Simulation summary

MS1 gives a neutral H interstitial in rock-salt YP in Fm-3m (32-atom cell, Y-rich) (remark: doubtful: it includes the strain energy of another functional's geometry) a formation energy of 0.66 eV.
PET-OMAD-S (machine-learned potential) gives a neutral Pb vacancy in CaPtPb2O6 in Cmmm (30-atom cell, from the pure elements) a formation energy of 5.18 eV.
WC gives a Te(Se)[0] center (site 2 of 4) in a sheet of Hf2PtSe4Te2 (27-atom cell, from the pure elements) (remark: doubtful: it includes the strain energy of another functional's geometry) a formation energy of 0.77 eV.
hybrid DFT (HSE06) predicts that a Va(Sr)[0] center (5-fold site) in orthorhombic Sr2CdAs2 in Cmc2_1, orthorhombic (30-atom cell, from the pure elements) (remark: doubtful: it includes the strain energy of another functional's geometry) has a formation energy of 5.10 eV.
DFT (r2SCAN) gives a Va(K)[0] center (14-fold site) in rhombohedral K3Cu3As2 in R-3m, rhombohedral (32-atom cell, from the pure elements) a formation energy of 1.83 eV.
DFT (r2SCAN) predicts that a Ga(Cu)[0] center (8-fold site) in tetragonal LaCu3Ga4 in P4/mmm, tetragonal (32-atom cell, from the pure elements) (remark: doubtful) has a formation energy of 0.49 eV.
hybrid DFT (HSE06) gives a Va(Si)[0] center (next to 4 Ge) in monoclinic Ge4Si3C3 in Cm, monoclinic (30-atom cell, from the pure elements) (remark: doubtful: it includes the strain energy of another functional's geometry) a formation energy of -0.74 eV.
BEEF-vdW predicts that a Va(Co)[0] center in tetragonal CoAgCu6 in P4/mmm, tetragonal (32-atom cell, from the pure elements) (remark: doubtful: it includes the strain energy of another functional's geometry) has a formation energy of 0.42 eV.
DFT-PBEsol gives a Va(Mn)[0] center in rhombohedral MnO in R-3m, rhombohedral (under -3.6% of biaxial strain in the (0001) plane, 28-atom cell, O-rich) a formation energy of -3.13 eV.
DFT-PBEsol predicts that an In(i)[0] center in monoclinic RbAgInCl6 in C2, monoclinic (27-atom cell, from the pure elements) has a formation energy of -3.98 eV.
SOGGA predicts that a Va(Sn)[0] center in tetragonal Cu3Sn in I4/mmm, tetragonal (32-atom cell, Sn-rich) (remark: doubtful: it includes the strain energy of another functional's geometry) has a formation energy of 1.74 eV.
r2SCAN+D4 gives an Ag(Au)[0] center (site 1 of 4) in triclinic Au7Ag3 in P-1, triclinic (30-atom cell, Ag-rich) (remark: doubtful: it includes the strain energy of another functional's geometry) a formation energy of -0.17 eV.
PET-MAD-S 1.6 (machine-learned potential) predicts that a Ga(Sb)[0] center in rhombohedral GaSb in R-3m, rhombohedral (28-atom cell, Ga-rich) has a formation energy of 0.31 eV.
HSE06+D3(BJ) predicts that a Va(F)[0] center (next to 1 Ge and 1 V) in monoclinic Ge2VF8 in C2/m, monoclinic (33-atom cell, from the pure elements) (remark: doubtful: it includes the strain energy of another functional's geometry) has a formation energy of 3.64 eV.
N12 gives a Va(P)[0] center (7-fold site) in hexagonal U2Ni12P7 in P-6, hexagonal (42-atom cell, from the pure elements) (remark: doubtful: it includes the strain energy of another functional's geometry) a formation energy of 3.74 eV.
DFT-PBEsol gives a neutral P vacancy (next to 4 Al) in GaAl3P4 in Amm2 (32-atom cell, from the pure elements) a formation energy of 4.05 eV.
DFT (LDA) predicts that a Va(Ge)[0] center (site 4 of 6) in triclinic Ge6SSe4Te in P1, triclinic (24-atom cell, from the pure elements) (remark: doubtful: it includes the strain energy of another functional's geometry) has a formation energy of 0.63 eV.
PET-OMAD-S (machine-learned potential) predicts that a neutral Na vacancy (6-fold site) in Na16Ba6N in Im-3m (46-atom cell, from the pure elements) has a formation energy of 0.35 eV.
r2SCAN+SOC predicts that a Va(Ba)[0] center in tetragonal BaAuZn2Ge in I4mm, tetragonal (25-atom cell, from the pure elements) (remark: doubtful: it includes the strain energy of another functional's geometry) has a formation energy of 3.47 eV.
r2SCAN+rVV10 predicts that a neutral Cu-on-In antisite in TiCu9In2 in C2/m (36-atom cell, from the pure elements) has a formation energy of 0.64 eV.
DFT (r2SCAN) predicts that a Se(Mo)[0] center in hexagonal NbMoS2Se2 in P-6m2, hexagonal (24-atom cell, from the pure elements) (remark: doubtful: it includes the strain energy of another functional's geometry) has a formation energy of 5.25 eV.
r2SCAN+SOC predicts that a Va(Cu)[0] center in cubic CaAgCu4 in F-43m, cubic (24-atom cell, from the pure elements) (remark: doubtful: it includes the strain energy of another functional's geometry) has a formation energy of 0.82 eV.
revTPSS predicts that a Va(Cd)[0] center (4-fold site) in orthorhombic Cd2OS in Cmc2_1, orthorhombic (32-atom cell, from the pure elements) (remark: doubtful: it includes the strain energy of another functional's geometry) has a formation energy of 3.72 eV.
r2SCAN-L predicts that a neutral Mg-on-Zr antisite (site 2 of 2) in MgZr3 in Pmmn (32-atom cell, Mg-rich) (remark: doubtful: it includes the strain energy of another functional's geometry) has a formation energy of 0.39 eV.